Simulation summary

We ran DFT-r2SCAN on Ni diffusing by the vacancy mechanism in orthorhombic ZrSi<sub>2</sub> [Cmcm] (on Zr's site, paired with a Zr vacancy, axes c < a < b) (remark: this method missed its lab check) and found that its activation energy of diffusion at a fixed vacancy concentration is 3.13 eV.